TlBiCuCl$_{6}$ in C2, no. 5; r2SCAN+U+rVV10; E$_{f}$: -0.99 eV atom⁻¹